Formula; Space group; Method; Result
B19 PtTi; #51; PBE; "DOS within ~0.2 eV of E_F 1.000 states/eV per atom; avg. Fermi velocity v_F 3.326 10⁵ m/s"
B2 MgPd; -; r2SCAN; "DOS within ~0.2 eV of E_F 0.408 states/eV per atom; polarization-averaged intraband plasma energy 7.793 eV; directionally averaged resistivity–mean free path product 8.085 10⁻¹⁶ Ω m²"